Simulation summary

## Ga4AlAs2N3 (P1)
HSE06 results
remark: doubtful: it includes the strain energy of another functional's geometry
energy of mixing from Ga4AlN5 and Ga4AlAs5 in the I-4 structure: 222.7 meV/atom

## Ga4AlAs4N (P1)
rev-vdW-DF2 results
remark: doubtful: it includes the strain energy of another functional's geometry
energy of mixing from Ga4AlN5 and Ga4AlAs5 in the I-4 structure: 81.35 meV/atom